{"compound": "β-Si3N4(0001) with 6.0 Cl and 6.0 NH per nm²", "system": "etch step (*N)2(*NH)SiCl + H2O(g) → (*N)2(*NH)Si(OH) + HCl(g) (H2O replacing Cl), 1.50 nm² cell", "method": "rev-vdW-DF2//r2SCAN+rVV10", "remark": "not checked against measurements", "E_ads = E(surface + reactant) − E(surface) − E(reactant) [eV]": -0.15, "reaction energy from separated reactants to separated products [eV]": -0.18, "ΔE_rxn from isolated reactants to adsorbed products (before desorption) [eV]": -0.47, "desorption energy of the gas-phase product [eV]": 0.29}
{"compound": "Cl/Si(100)-(2×1) with Cl-Si-Si-Cl dimers", "system": "etch step (*Si)2(*SiCl)Si• + CH3F(g) → (*Si)2(*SiCl)SiF + CH3(g) (the dangling bond taking F from CH3F), computational cell spanning 1.18 nm² in the surface plane", "method": "HSE06-D3(BJ)//r2SCAN+rVV10 with a ωB97M-V cluster correction", "remark": "not checked against measurements", "E_ads = E(surface + reactant) − E(surface) − E(reactant) [eV]": -0.20, "reaction energy from separated reactants to separated products [eV]": -0.87, "ΔE_rxn from isolated reactants to adsorbed products (before desorption) [eV]": -0.98, "desorption energy of the gas-phase product [eV]": 0.10}
{"compound": "a-Ta2O5 with 4.7 OH/nm²", "system": "reaction O-H* + Zr(NMe2)4 → O-Zr(NMe2)3* + HNMe2 (first ligand exchange), cell cross-section 1.27 nm² parallel to the surface", "method": "rev-vdW-DF2//r2SCAN+rVV10", "remark": "not checked against measurements; one patch of a glass that a learned potential made", "adsorption energy before reaction, E(adsorbed) − E(separated) [eV]": -1.41, "energy of reaction from isolated reactants to adsorbed products, before any product desorbs [eV]": -1.91}
{"compound": "α-cristobalite SiO2(101) with 4.9 single Si-OH groups per nm²", "system": "reaction O-Hf(C5H5)(NMe2)2* + MeOH → O-Hf(C5H5)(NMe2)(OMe)* + HNMe2 (co-reactant's ligand exchange; following O-H* + HfCp(NMe2)3 → O-Hf(C5H5)(NMe2)2* + HNMe2; the grafted Hf is bonded to one O of the surface), cell cross-section 1.63 nm² parallel to the surface", "method": "r2SCAN+rVV10", "remark": "not checked against measurements", "adsorption energy before reaction, E(adsorbed) − E(separated) [eV]": -0.84, "reaction energy from separated reactants to separated products [eV]": -0.54, "reaction energy from separated reactants to separated products, best site found [eV]": -0.75, "energy of reaction from isolated reactants to adsorbed products, before any product desorbs [eV]": -0.78, "desorption energy of the gaseous product [eV]": 0.23}
{"compound": "Si0.5Ge0.5(100)-(2×1), with one Cl on each dimer atom", "system": "etch step (*Si)SiCl3 + Cl(g) → *Si• + SiCl4(g) (Cl• breaking the last Si-Si back bond; once the site has reacted with 2 Cl2), simulation cell with a 1.22 nm² cross-section parallel to the surface", "method": "HSE06-D3(BJ)//r2SCAN+rVV10", "remark": "not checked against measurements; includes the strain of a crowded layer; one random arrangement of the alloy; without the halogen atom's spin-orbit coupling", "E_ads of the reactant prior to reaction (more negative = stronger binding) [eV]": -0.31}
{"compound": "unmodified (-111) face of monoclinic-phase HfO2", "system": "etch step Br2(g) → Br (on 1 Hf and 1 O) + Br (on 2 Hf) (Br2 breaking its Br-Br bond), simulation cell with a 1.31 nm² cross-section parallel to the surface", "method": "rev-vdW-DF2//r2SCAN+rVV10", "remark": "not checked against measurements", "E_ads of the reactant prior to reaction (more negative = stronger binding) [eV]": -0.77, "ΔE_rxn (separated reactants → product) [eV]": -0.87}
{"compound": "clean Si(001)-(2×1) with one subsurface C atom just below the reaction site", "system": "reaction SiH4(g) → SiH3* + H* (dissociative adsorption) at the two atoms of one dimer (bare Si and bare Si), cell cross-section 2.36 nm² parallel to the surface", "method": "r2SCAN+rVV10", "remark": "not checked against measurements", "adsorption energy before reaction, E(adsorbed) − E(separated) [eV]": -0.39, "reaction energy ΔE, separated reactants → product [eV]": -2.42}
{"compound": "a-Al2O3 with 7.2 OH/nm²", "system": "etch step HCl(g) → Cl (held as an anion, near the surface but with no covalent bond to it) + H (on 1 OH) (HCl splitting its H-Cl bond, starting over Al and O), simulation cell with a 1.11 nm² cross-section parallel to the surface", "method": "ωB97M-V//r2SCAN+rVV10", "remark": "not checked against measurements; one patch of a glass that a learned potential made; the surface is metastable, as it has a lower form", "E_ads of the reactant prior to reaction (more negative = stronger binding) [eV]": -0.46, "ΔE_rxn (separated reactants → product) [eV]": -1.31}
{"compound": "clean Ge(001)-2×1, strained by −3.0% in its plane", "system": "reaction AsH3(g) → AsH2* + H* (dissociative adsorption) at the two atoms of one dimer (bare Ge and bare Ge), 2.41 nm² cell", "method": "HSE06-D3(BJ)//r2SCAN+rVV10", "remark": "not checked against measurements", "adsorption energy before reaction, E(adsorbed) − E(separated) [eV]": -1.00, "reaction energy ΔE, separated reactants → product [eV]": -1.83}
{"compound": "CoSi2(111) (Si/Co/Si top trilayer, no adsorbates)", "system": "etch step CCl4(g) → CCl3 (near the surface, with no covalent bond to it) + Cl (on 1 Co and 1 Si) (CCl4 breaking its C-Cl bond), simulation cell with a 1.10 nm² cross-section parallel to the surface", "method": "r2SCAN+rVV10", "remark": "not checked against measurements", "E_ads of the reactant prior to reaction (more negative = stronger binding) [eV]": -0.41}